Simulation summary

Compound  System  Functional  Remark  Result
iridium deposition via IrF$_{6}$(g) + 3 H$_{2}$(g) → Ir(s) + 6 HF(g)  -  rev-vdW-DF2  this method missed its lab check, putting depositions too far uphill  ΔE$_{elec}$ of reaction -5.99 eV; reaction Gibbs energy at 200 °C with all gaseous species at partial pressures of 1 bar -7.20 eV; reaction Gibbs energy at 300 °C with all gaseous species at partial pressures of 1 bar -7.52 eV; reaction Gibbs energy at 400 °C with all gaseous species at partial pressures of 1 bar -7.85 eV
0.463 at.% Bi-substituted Si (Fd-3m, impurity density 2.3×10²⁰ cm⁻³)  periodic array of neutral dopants, at the undoped r2SCAN lattice, no spin-orbit coupling  TASK on r2SCAN geometries  the same calculation in HSE06 missed its lab check  Fermi energy measured from the top of the valence band 1.123 eV; optical effective mass of the conduction electrons 0.318 m0; plasma energy E$_{p}$ without background dielectric screening 0.997 eV
pristine Cu(111) compared to a-HfO$_{2}$ with a surface OH density of 6.7 per nm²  initial uptake of tetrakis(tert-butoxo)hafnium after the inhibitor butylphosphonic acid (100 Pa; a full layer wherever it stays), precursor at 10 Pa  transition-state theory on rev-vdW-DF2//r2SCAN+rVV10 (no better than guessing on published processes)  this method missed its lab check on sticking probabilities; first steps on ideal surfaces, not a film's selectivity; one patch of a glass that a learned potential made; this approach missed its lab check on selectivity; uptake on Cu(111) is rough; uptake on HfO2 is rough  log10 of the uptake selectivity for Cu(111) over HfO$_{2}$ (ratio of rates) at 150 °C -20.7; log10 of the uptake selectivity for Cu(111) over HfO$_{2}$ (ratio of rates) at 250 °C -16.6; log10 of the uptake selectivity for Cu(111) over HfO$_{2}$ (ratio of rates) at 350 °C -13.7
amorphous HfO$_{2}$ surface with an OH density of 6.7 nm⁻²  etch step *Hf + *OH + HF(g) → *Hf-F + H2O(g) (HF turning OH into H2O), 1.19 nm² cell  RPBE//r2SCAN+rVV10  not checked against measurements; one patch of a glass that a learned potential made; other bonds change too  reaction energy at infinite separation of both reactants and products -0.65 eV; ΔE$_{rxn}$ (separated reactants → adsorbed products, before desorption) -0.97 eV